DFT (PBEsol) run on La- and V-codoped o-ZrO2 (Pca2₁), La at 3.12% and V at 3.12% of the cation sublattice, 0 GPa, one Zr30LaVO64 quasirandom supercell, spatially uniform +P to −P switching, cross-plane oxygen motion through Pbcm (remark: not checked against measurements) finished: polarization reversal barrier = 123.2 meV per formula unit, relative energy of the reversed state (initial state = 0, dopants not redistributed) = -1.6 meV per formula unit, P_s along c (ΔP/2) = 71.3 μC/cm2
r²SCAN+rVV10 run on beryllium- and titanium-codoped wurtzite AlN, with 16.7% and 16.7% of cation sites occupied, respectively, zero stress, one Al32Be8Ti8N48 SQS supercell, best unconstrained minimum-energy path found for switching 48 f.u. (remark: not checked against measurements) finished: polarization reversal barrier = 61.6 meV per formula unit
r2SCAN meta-GGA run on Sr-doped polar orthorhombic HfO2 (Pca2₁) with Sr on 6.25% of cation sites and charge-compensating vacancies on 3.12% of O sites, ε = 0% (biaxial), (111) film, Hf30Sr2O62 SQS supercell, uniform P reversal, spacer and polar layers trading places (remark: not checked against measurements) finished: polarization reversal barrier = 67.1 meV per formula unit, relative energy of the reversed state (initial state = 0, dopants not redistributed) = 53.5 meV per formula unit, P_s along c (ΔP/2) = 43.9 μC/cm2
DFT (PBEsol) run on polar orthorhombic (Pca21) HfO2 with Ti on 12.5% of the cation sites, (111) film, +2% biaxial strain, Hf28Ti4O64 SQS cell, homogeneous polarization switching via Pbcm with O crossing the cation planes (remark: not checked against measurements) finished: polarization reversal barrier = 157.4 meV per formula unit, relative energy of the reversed state (initial state = 0, dopants not redistributed) = 5.6 meV per formula unit, P_s along c (ΔP/2) = 78.3 μC/cm2
DFT-LDA run on Sr-doped polar orthorhombic Hf0.5Zr0.5O2 (Pca2₁) with Sr on 3.12% of cation sites and charge-compensating vacancies on 1.56% of O sites, (001) film, -2% biaxial strain, Zr16Hf15SrO63 SQS cell, homogeneous polarization switching via Pbcm with O crossing the cation planes (remark: not checked against measurements) finished: polarization reversal barrier = 128.0 meV per formula unit, relative energy of the reversed state (initial state = 0, dopants not redistributed) = 0.5 meV per formula unit, P_s along c (ΔP/2) = 64.7 μC/cm2
DFT (PBEsol) run on w-Al0.75Sc0.25N with 4.17% As on the anion sublattice, zero stress, one Al36Sc12N46As2 SQS supercell, best unconstrained minimum-energy path found for switching 48 f.u. (remark: not checked against measurements) finished: polarization reversal barrier = 76.5 meV per formula unit
r²SCAN+rVV10 run on polar orthorhombic (Pca21) ZrO2 with uncompensated vacancies on 1.56% of the O sites, (001) film at -2% biaxial strain, Zr32O63 cell, uniform polarization reversal with the polar and spacer layers swapping roles (remark: not checked against measurements) finished: polarization reversal barrier = 43.8 meV per formula unit, relative energy of the reversed state (initial state = 0, dopants not redistributed) = 5.8 meV per formula unit, P_s along c (ΔP/2) = 61.0 μC/cm2
DFT-LDA run on In-doped polar orthorhombic HfO2 (Pca2₁) with In on 6.25% of cation sites and charge-compensating vacancies on 1.56% of O sites, (111)-oriented film at +2% biaxial strain, single Hf30In2O63 special quasirandom structure, lowest unconstrained polarization-switching path found for 32 formula units (remark: not checked against measurements) finished: polarization reversal barrier = 28.3 meV per formula unit